Computed values

hexagonal silicon carbide (P63mc, #186), one Ti atom replacing one Si atom at the (3,1)-type single Shockley SF on (0001), 4H polytype, Zhdanov numbers counted towards the Si face, charge 0 by HSE06 on r²SCAN geometries (VASP) (remark: not checked against measurements) => segregation energy at the site closest to the fault plane (relative to the bulk cubic site, negative if bound) 0.093 eV, minimum segregation energy over sites near the fault (with respect to the cubic site in the bulk, negative for attraction) -0.015 eV
cubic tungsten (Im-3m, #229), nickel on the tungsten sublattice at the γus configuration for (110) slip by 1/2[1-11] by RPBE on r²SCAN geometries (remark: not checked against measurements; the reference site may not be converged) => E_seg at the site nearest the fault plane, negative for binding -0.871 eV
NiAl (Pm-3m), Ge on Ni's site at the antiphase boundary on (110), with a shift of 1/2[1-11], after sliding sideways from the ideal structure by RPBE on r²SCAN geometries (remark: not checked against measurements) => E_seg at the site nearest the fault plane, negative for binding -0.641 eV
InN (P63mc), interstitial H at the I2 stacking fault on (0001), charge +1 by PBEsol on r²SCAN geometries (remark: not checked against measurements) => minimum segregation energy over sites in the planar fault, for the side of the polar fault on which the defect has the lower energy, negative if bound to the fault 0.004 eV, minimum segregation energy over sites near the planar fault, for the side of the polar fault on which the defect has the lower energy, negative if bound to the fault -0.014 eV
cubic iridium (Fm-3m, #225), P substituting for Ir at the (111) coherent twin boundary by RPBE on r²SCAN geometries (remark: not checked against measurements; a lower structure may be missing) => E_seg at the site nearest the fault plane, negative for binding -0.154 eV
Si/Ti-terminated C54-TiSi2(131) with one Ti atom at 2.8 Å depth replaced by B, axes a < b < c, B relaxes off the site by RPBE on rescaled rev-vdW-DF2 geometries (remark: the same calculation in rev-vdW-DF2 missed its lab check on pure metals; a host atom moved far off its site; metastable, as the impurity lies lower away from the site; reference state: metastable, as the impurity lies lower away from the site) => segregation energy E_seg with respect to the same type of site at a depth of 4.6 Å (negative if this site is favoured) -0.61 eV
substitutional Hf at the Si site 0.6 Å below the Co/Si-terminated CoSi(100) surface by r²SCAN+rVV10 on rescaled rev-vdW-DF2 geometries (remark: the same calculation in rev-vdW-DF2 missed its lab check on pure metals; the slab may have a lower magnetic state) => segregation energy E_seg with respect to the same type of site at a depth of 4.4 Å (negative if this site is favoured) -0.94 eV
ZnO (P63mc), S on O's site at the prismatic stacking fault on (11-20), with a shift of 1/2[1-101], charge 0 by r²SCAN (remark: not checked against measurements) => E_seg at the site nearest the fault plane, negative for binding -0.127 eV
hexagonal ruthenium (P63/mmc, #194), Cd substituting for Ru at the I2 intrinsic stacking fault on (0001) by RPBE on r²SCAN geometries (remark: not checked against measurements; the reference site may not be converged) => E_seg at the site nearest the fault plane, negative for binding -0.743 eV
cubic indium phosphide (F-43m, #216), V_P at the (111) ISF, charge +1 by PBEsol on rescaled r²SCAN geometries (VASP) (remark: not checked against measurements; the reference site may not be converged; a lower structure may be missing; uncertain by about 0.005 eV from the potential step across the fault) => dopant segregation energy at the site closest to the fault plane, taken from the side of the polar fault with the lower dopant energy, negative values meaning segregation is favored -0.056 eV
GaN (P63mc), Ge on Ga's site at the extrinsic stacking fault on (0001), charge +1 by HSE06 on r²SCAN geometries (remark: not checked against measurements) => dopant segregation energy at the site closest to the fault plane, taken from the side of the polar fault with the lower dopant energy, negative values meaning segregation is favored 0.095 eV, minimum segregation energy over sites near the planar fault, for the side of the polar fault on which the defect has the lower energy, negative if bound to the fault 0.006 eV
cubic silicon (Fd-3m, #227), Ar in an interstitial site at the intrinsic (111) stacking fault, charge 0 by HSE06 on r²SCAN geometries (VASP) (remark: not checked against measurements) => segregation energy at the lowest-energy site in the fault (negative = bound) -1.677 eV
Ge (Fd-3m), O on Ge's site at the extrinsic stacking fault on (111), charge 0 by PBEsol on rescaled r²SCAN geometries (VASP) (remark: not checked against measurements) => E_seg at the site nearest the fault plane, negative for binding -0.071 eV, segregation energy at the lowest-energy site near the fault (negative = bound) -0.090 eV
cubic copper (Fm-3m, #225), Hf substituting for Cu at the (111) coherent twin boundary by RPBE on r²SCAN geometries (remark: not checked against measurements) => E_seg at the site nearest the fault plane, negative for binding 0.003 eV, segregation energy at the lowest-energy site near the fault (negative = bound) -0.019 eV
cubic ruthenium aluminide (Pm-3m, #221), substitutional Mo on the Ru sublattice at an anti-phase boundary on (110), with a shift of 1/2[1-11], after sliding sideways from the ideal structure by PBEsol on r²SCAN geometries (remark: not checked against measurements; the reference site may not be converged) => E_seg at the site nearest the fault plane, negative for binding -0.415 eV
cubic scandium trialuminide (Pm-3m, #221), substitutional Mo on the Sc sublattice at an anti-phase boundary on (111), with a shift of 1/2[1-10] by r²SCAN (VASP) (remark: not checked against measurements; the reference site may not be converged) => E_seg at the site nearest the fault plane, negative for binding -0.811 eV, change in the fault energy per 1% of sites (of the Sc sites, estimated for a dilute random solution) -9.7 mJ/m²
cubic rhodium (Fm-3m, #225), W_Rh at the (111) intrinsic stacking fault by r²SCAN (remark: not checked against measurements) => E_seg at the site nearest the fault plane, negative for binding -0.161 eV
As in place of one Ni atom in the top plane of the Ni-terminated δ-Ni2Si(100) surface, axes b < a < c by RPBE on rescaled rev-vdW-DF2 geometries (remark: the same calculation in rev-vdW-DF2 missed its lab check on pure metals; metastable, as the impurity lies lower away from the site) => segregation energy E_seg with respect to the same type of site at a depth of 4.4 Å (negative if this site is favoured) -2.87 eV
Mo (Im-3m), Sc on Mo's site at the top of the slip by 1/2[11-1] on (112) by PBEsol on r²SCAN geometries (remark: not checked against measurements; the reference site may not be converged) => E_seg at the site nearest the fault plane, negative for binding -0.212 eV
cubic platinum (Fm-3m, #225), Li substituting for Pt at the (111) coherent twin boundary by RPBE on r²SCAN geometries (remark: not checked against measurements) => E_seg at the site nearest the fault plane, negative for binding 0.033 eV, segregation energy at the lowest-energy site near the fault (negative = bound) -0.023 eV
W substituting for one Ti atom at a depth of 2.2 Å in Ti(0001) by BEEF-vdW on rescaled rev-vdW-DF2 geometries (remark: the same calculation in rev-vdW-DF2 missed its lab check on pure metals; magnetic, but relaxed without spin; reference state: magnetic, but relaxed without spin) => segregation energy E_seg with respect to the same type of site at a depth of 4.5 Å (negative if this site is favoured) -0.06 eV
GaAs (F-43m), Bi on As's site at the coherent twin boundary on (111), a rotation twin, charge 0 by PBEsol on rescaled r²SCAN geometries (VASP) (remark: not checked against measurements) => E_seg at the site nearest the fault plane, negative for binding -0.025 eV
InAs (F-43m), interstitial H at the coherent twin boundary on (111), a rotation twin, charge +1 by r²SCAN (remark: not checked against measurements) => minimum segregation energy over sites in the planar fault, for the side of the polar fault on which the defect has the lower energy, negative if bound to the fault -0.027 eV
cubic aluminum (Fm-3m, #225), Re substituting for Al at the (111) coherent twin boundary by PBEsol on rescaled r²SCAN geometries (VASP) (remark: not checked against measurements; the reference site may not be converged) => E_seg at the site nearest the fault plane, negative for binding -0.024 eV